TaNb$_2$CN$_2$ in P-6m2 was studied in r2SCAN+SOC, where its density of states N(E) averaged over approximately E$_F$ ± 0.4 eV equals 0.324 states/eV per atom. Si$_\text{N}$ (site 3 of 7) in Y$_3$Sc$_4$N$_7$ in Imm2 (1-in-14 replacement) was studied in TM (remark: doubtful: it includes the strain energy of another functional's geometry), where its energy of substitution equals 5.46 eV. The (10-11) surface of CoCu6 in R-3m (10.8 Å film) was studied in BEEF-vdW (remark: doubtful: it includes the strain energy of another functional's geometry), where its E$_{surf}$ equals 1.54 J/m². A neutral Si vacancy in orthorhombic TiNiSi in Pnma (24-atom cell) was studied in TM, where its density of states N(E) averaged over approximately E$_F$ ± 0.4 eV equals 0.681 states/eV per atom. the Ti$_5$AlPb$_2$ (101) surface in I4/mcm (slab thickness = 4.6 Å) was studied in r²SCAN, where its workfunction equals 4.01 eV. the KScSeTe (11-20) surface in R3m (slab thickness = 6.1 Å) was studied in r²SCAN, where its EA equals 3.17 eV. Within GAM, Cs$_2$SnBr$_4$I$_2$ in I4/mmm (remark: doubtful: it includes the strain energy of another functional's geometry) is found to have a heat of formation of -1.21 eV/atom. Ge$_2$CSn$_3$Si$_2$ in Cm was studied in GGA-PBEsol, where its heat of formation equals 0.28 eV/atom.